Task: estimate the LDA result for monoclinic tritin tetroxide (Sn3O4) in P21/c.
Answer: incompressibility 45 GPa

Task: estimate the LDA result for trigonal Co3CuAl6 in P3m1.
Answer: average DOS within approximately ±0.2 eV of the Fermi level 0.621 states/eV per atom

Task: estimate the rev-vdW-DF2 result for trigonal SnTiPtSe6 in P312.
Answer: average DOS within approximately ±0.4 eV of the Fermi level 0.414 states/eV per atom

Task: estimate the G0W0+BSE result for C7H3F2N in P21/m (at 3 GPa).
Answer: binding energy of the lowest Q = 0 exciton 1.234 eV, E_opt (first bright exciton) 4.177 eV and n_BSE(589 nm) 1.805

Q: What does r2SCAN give for Mn3Si2 in R-3m?
A: The calculated VBM–CBM gap is 0.0 eV.

Q: What does LDA give for monoclinic Sr2LuAsO6 in C2/m (remark: doubtful: it includes the strain energy of another functional's geometry)?
A: The formation energy per atom is -3.0 eV/atom.

Task: estimate the PBEsol result for tetragonal DyCuOSe in P4/nmm (biaxially strained by -1.5% in the (100) plane).
Answer: mean atomic volume 16 Å³/atom

Task: estimate the MACE-MPA-0 (machine-learned potential) result for rhombohedral Mn3GaVSe8 in R3m.
Answer: mean atomic volume 21 Å³/atom

Task: estimate the r2SCAN result for CaPdAg in Imma (remark: doubtful: it includes the strain energy of another functional's geometry).
Answer: formation energy per atom -0.5 eV/atom

Task: estimate the PBEsol result for zinc-blende beryllium selenide (-3% biaxial (111) strain at constant perpendicular cell length).
Answer: hole effective mass (harmonic mean over directions) 0.343 m0, strain energy 21.09 meV/atom and average in-plane stress (tensile positive) -6.984 GPa

Task: estimate the PBEsol result for rhombohedral ordered Hf1.5Zr1.5N in R32.
Answer: average DOS within approximately ±0.2 eV of the Fermi level 0.762 states/eV per atom

Q: What does MACE-MPA-0 (machine-learned potential) give for tetragonal strontium orthostannate (Sr2SnO4) in I4/mmm (under an applied pressure of 15 GPa)?
A: The mean atomic volume is 14 Å³/atom.

Q: What does PBEsol give for fluorite-type platinum dialuminide?
A: The incompressibility is 140 GPa.

Task: estimate the r2SCAN result for SrO in Pm-3m (at 15 GPa) (remark: doubtful).
Answer: hole effective mass (harmonic mean over directions) 0.802 m0

Task: estimate the PBEsol result for LaMnSiN in P4/nmm (-2.4% uniaxial strain along [001]).
Answer: strain energy 6.602 meV/atom and uniaxial stress (tension positive) -5.791 GPa

Q: What does PET-MAD-S 1.6+D3(BJ) (machine-learned potential) give for trigonal InGa7Se5S3 in P3m1?
A: The lowest optical-branch frequency at the BZ center (negative for an imaginary mode) is 13.84 cm-1.

Task: estimate the PBEsol result for trigonal Eu2O2Se in P-3m1 (+4.5% strain along [11-20], no Poisson relaxation).
Answer: average nearest-neighbor distance 2.453 Å, smallest first-neighbour distance of selenium 3.027 Å and longest center-to-vertex distance in the Se coordination polyhedron 3.085 Å

As measured, PbMoO4 (I41/a) has a Poisson's ratio of 0.35, a longitudinal speed of sound of 3630 m/s, a transverse speed of sound of 1.876 km/s (298 K, Hill average from single-crystal elastic constants, ultrasonic pulse) and a Debye temperature of 190 K (from elastic constants).
Task: estimate the HSE06 result for tetragonal lead(II) molybdate (PbMoO4) in I41/amd.
Answer: stiffness matrix element C33 139.5 GPa, stiffness matrix element C44 16.11 GPa, ν_VRH 0.374, longitudinal wave speed cL in a polycrystal 3.889 km s⁻¹, aggregate shear-wave velocity VS 1.746 km s⁻¹ and θD^el 226.8 K

Q: What does OFR2 give for triclinic C12H16NiO2S8 in P-1?
A: The average electron effective mass is 2.67 m0.

Q: What does r2SCAN give for orthorhombic PbZn2O3 in Immm (remark: doubtful)?
A: The hole effective mass (harmonic mean over directions) is 0.938 m0.

Q: What does r2SCAN give for orthorhombic LaAuZn2Si in Imm2 (-2.4% [100] uniaxial strain)?
A: The average DOS within approximately ±0.2 eV of the Fermi level is 0.333 states/eV per atom, the strain energy is 3.610 meV/atom and the uniaxial stress (tension positive) is -2.480 GPa.

Task: estimate the r2SCAN result for monoclinic AuCoS2 in P2/c.
Answer: incompressibility 116 GPa

Q: What does HSE06 give for FeIr8 in I4/mmm (+2% biaxial strain in the (001) plane)?
A: The calculated VBM–CBM gap is 0.0 eV.

Task: estimate the LDA result for monoclinic Pd4Ag5 in C2/m.
Answer: mean atomic volume 15 Å³/atom

Task: estimate the MACE-MPA-0 (machine-learned potential) result for orthorhombic ZrCo5NiGe6 in Cmm2 (+2% biaxial (010) strain at constant perpendicular cell length).
Answer: strain energy 13.44 meV/atom and average in-plane stress (tensile positive) 7.530 GPa

Q: What does r2SCAN give for Ga4Al3P3Sb4 in R3m (-1.6% biaxial strain in the (0001) plane)?
A: The strain energy is 6.046 meV/atom and the average in-plane stress (tensile positive) is -2.411 GPa.

Task: estimate the HSE06 result for rhombohedral YCuF6 in R-3 (remark: doubtful: it relaxed to a cell whose proportions differ from the given one's by over 8%).
Answer: average electron effective mass 1.58 m0

Task: estimate the LDA result for LaZnGa in Ima2 (remark: doubtful: it includes the strain energy of another functional's geometry).
Answer: ΔE relative to Imm2 7.02 meV/atom

Task: estimate the r2SCAN result for Cu2Al2GeO6 in C2/m.
Answer: average electron effective mass 0.61 m0

Q: What does LDA give for cubic CrMn3 in Pm-3m?
A: The formation energy per atom is 0.1 eV/atom.

Task: estimate the PBEsol result for orthorhombic Ta2P in Pnma.
Answer: mean atomic volume 16 Å³/atom

Task: estimate the r2SCAN result for hexagonal Mo2Co3Si in P63/mmc (in the unit cell of Mn2Co3Si).
Answer: Hill shear modulus 145.9 GPa, Hill Young's modulus EH 366.9 GPa, stiffness matrix element C11 488.5 GPa, stiffness matrix element C12 146.7 GPa, stiffness matrix element C13 143.8 GPa and stiffness matrix element C33 431.7 GPa